Ge4SeS3 [P-1], Ru on Ge's site, an ordered alloy, on the 2i site with 3 S neighbours at a mean 2.44 Å by hybrid DFT (HSE06) -> highest stable charge 0.00 e, lowest stable charge -2 e
B1 PbSe, interstitial boron atom by hybrid DFT (HSE06) (remark: a lower state may be missing; a further charge may be stable; this method missed its lab check) -> highest stable charge 3 e, lowest stable charge 0.00 e
normal spinel Al$_{2}$MgO$_{4}$, cerium atom occupying a magnesium lattice site by DD-RSH-CAM (remark: not checked against measurements) -> highest stable charge 2 e, lowest stable charge 0.00 e
rhombohedral Bi$_{2}$Te$_{3}$ [R$\bar{3}$m, #166], lithium atom occupying a bismuth lattice site by r2SCAN+rVV10 with HSE06 band edges (remark: a further charge may be stable; this method missed its lab check) -> highest stable charge 0.00 e, lowest stable charge -2 e
cubic ordered AlSb$_{0.75}$As$_{0.25}$ [P$\bar{4}$3m, #215], cobalt atom occupying an aluminum lattice site, ordered alloy by hybrid DFT (HSE06) (remark: this method missed its lab check) -> highest stable charge 0.00 e, lowest stable charge -1 e
ZrSiO4 [I41/amd], Fe on Si's site by r2SCAN with HSE06 band edges (remark: a further charge may be stable; this method missed its lab check) -> highest stable charge 2 e, lowest stable charge -2 e
MgZnO2 [Pmc21], Bi on Mg's site, an ordered alloy by r2SCAN with HSE06 band edges (remark: a further charge may be stable) -> highest stable charge 1 e, lowest stable charge 0.00 e
GaAl3P4 [P-43m], Ag on Al's site, an ordered alloy by r2SCAN with HSE06 band edges -> highest stable charge 1 e, lowest stable charge -2 e
monoclinic ordered Sc$_{0.125}$Al$_{0.875}$N [Cm, #8], cerium atom occupying an aluminum lattice site, ordered-alloy cell, site 2a, N coordination number 4, mean interatomic distance to these N atoms 1.91 Å by hybrid DFT (HSE06) (remark: a further charge may be stable; not checked against measurements) -> highest stable charge 1 e, lowest stable charge -1 e
cubic ordered In$_{0.75}$Al$_{0.25}$As [P$\bar{4}$3m, #215], interstitial argon atom, ordered alloy by r2SCAN+rVV10 with HSE06 band edges (remark: the carriers may be the host's own; a charge may not be stable; a lower state may be missing) -> highest stable charge 2 e, lowest stable charge 0.00 e
monoclinic B$_{4}$C [Cm, #8], interstitial palladium atom by hybrid DFT (HSE06) (remark: a lower state may be missing; a charge may not be stable; this method missed its lab check) -> highest stable charge 2 e
Aurivillius-phase Ta$_{2}$Bi$_{2}$SrO$_{9}$ [Cmc2$_{1}$, #36], lanthanum atom occupying a bismuth lattice site by r2SCAN with HSE06 band edges (remark: the carriers may be the host's own; a charge may not be stable; a further charge may be stable) -> highest stable charge 4 e
ferroelectric NbLiO$_{3}$ [R3c, #161], potassium atom occupying a niobium lattice site by hybrid DFT (HSE06) -> highest stable charge 4 e, lowest stable charge -4 e
luzonite-type Ga$_{0.75}$Al$_{0.25}$As, phosphorus atom occupying an aluminum lattice site, ordered alloy by DD-RSH-CAM -> highest stable charge 2 e
triclinic ordered GeSe$_{0.75}$S$_{0.25}$ [P$\bar{1}$, #2], bromine atom occupying a selenium lattice site, chemically ordered alloy, 2i site, 3 Ge neighbors, mean bond length 2.56 Å by hybrid DFT (HSE06) (remark: a charge may not be stable; a further charge may be stable; this method missed its lab check) -> highest stable charge 1 e, lowest stable charge -1 e
α-BeO, interstitial potassium atom by r2SCAN with HSE06 band edges (remark: a lower state may be missing; the carriers may be the host's own; a further charge may be stable) -> highest stable charge 1 e, lowest stable charge 0.00 e
rhombohedral TiBaO$_{3}$, bismuth atom occupying a barium lattice site by r2SCAN with HSE06 band edges (remark: a further charge may be stable) -> highest stable charge 1 e, lowest stable charge 0.00 e
stibnite (Sb$_{2}$S$_{3}$), phosphorus atom occupying an antimony lattice site, Wyckoff position 4c, coordinated by 6 S at an average distance of 2.84 Å by DD-RSH-CAM (remark: a lower state may be missing) -> highest stable charge 2 e
MgZn7Se8 [F-43m], Al on Zn's site, an ordered alloy, on the 24g site with 4 Se neighbours at a mean 2.46 Å by DD-RSH-CAM (remark: this method missed its lab check) -> highest stable charge 1 e, lowest stable charge 0.00 e
rutile GeO2 [P42/mnm], interstitial Mo by r2SCAN with HSE06 band edges (remark: a lower state may be missing; a further charge may be stable) -> highest stable charge 6 e, lowest stable charge 1 e
zinc-blende CdTe, chromium atom occupying a cadmium lattice site by hybrid DFT (HSE06) (remark: a charge may not be stable; this method missed its lab check) -> highest stable charge 1 e
wurtzite CdSe [P6$_{3}$mc, #186], niobium atom occupying a cadmium lattice site by r2SCAN+rVV10 with HSE06 band edges (remark: a charge may not be stable; a further charge may be stable) -> highest stable charge 3 e
tetragonal ordered Mg$_{0.5}$Zn$_{0.5}$Se [P$\bar{4}$m2, #115], aluminum atom occupying a magnesium lattice site, ordered alloy by hybrid DFT (HSE06) (remark: this method missed its lab check) -> highest stable charge 1 e, lowest stable charge 0.00 e
tetragonal ordered In$_{0.5}$Al$_{0.5}$P [P$\bar{4}$m2, #115], zinc atom occupying an aluminum lattice site by r2SCAN with HSE06 band edges (remark: this method missed its lab check) -> highest stable charge 0.00 e, lowest stable charge -1 e
Zn2SnO4 [P4122], Ga on Sn's site by r2SCAN with HSE06 band edges (remark: a further charge may be stable; this method missed its lab check) -> highest stable charge 1 e, lowest stable charge -1 e
orthorhombic Sb$_{2}$Se$_{3}$ [Pnma, #62], palladium atom occupying an antimony lattice site, Wyckoff position 4c, coordinated by 5 Se at an average distance of 2.84 Å by hybrid DFT (HSE06) -> highest stable charge 1 e, lowest stable charge -3 e
2H-MoTe2 [P63/mmc], interstitial Ni by r2SCAN+rVV10 with HSE06 band edges (remark: a lower state may be missing; a further charge may be stable) -> highest stable charge 1 e, lowest stable charge 0.00 e
cubic ordered In$_{0.25}$Al$_{0.75}$As [P$\bar{4}$3m, #215], rhodium atom occupying an indium lattice site, ordered alloy by DD-RSH-CAM (remark: a charge may not be stable) -> highest stable charge 2 e, lowest stable charge -2 e
YAG (Al$_{5}$Y$_{3}$O$_{12}$), interstitial nickel atom by hybrid DFT (HSE06) (remark: a lower state may be missing; a further charge may be stable; this method missed its lab check) -> highest stable charge 3 e, lowest stable charge 0.00 e
tetragonal ordered AlSb$_{0.5}$As$_{0.5}$ [P$\bar{4}$m2, #115], boron atom occupying an arsenic lattice site, ordered alloy by r2SCAN+rVV10 with HSE06 band edges (remark: a further charge may be stable) -> highest stable charge 0.00 e, lowest stable charge -2 e
cubic ordered Ga$_{0.875}$Al$_{0.125}$As [F$\bar{4}$3m, #216], magnesium atom occupying an aluminum lattice site, ordered alloy by hybrid DFT (HSE06) (remark: not checked against measurements) -> highest stable charge 0.00 e, lowest stable charge -1 e
fluorite CaF$_{2}$, interstitial platinum atom by r2SCAN with HSE06 band edges (remark: a lower state may be missing; the guest may have taken a host atom's site; a further charge may be stable; the carriers may be the host's own; a charge may not be stable) -> highest stable charge 4 e